r2SCAN+rVV10 predicts that CsCuUTe₃ (space group Cmcm) has a formation enthalpy of -1.0 eV per atom.
r2SCAN predicts that RbTlSn2Po6 (space group P1) has a cell volume per atom of 43 A^3/atom.